Calculated properties

crystal & symmetry & system & theory & near-Fermi-level density of states (DOS, window half-width ≈ 0.2 eV) [states/eV per atom] \\
\hline
In$_2$NbTa$_2$Se$_6$(10$\bar{1}$1) & R32, no. 155 & t$_{film}$ = 15.2 Å & HSE06 hybrid DFT & 0.186 \\
GaAgMgCa(110) & F$\bar{4}$3m, no. 216 & t$_{film}$ = 7.3 Å & HSEsol & 0.433 \\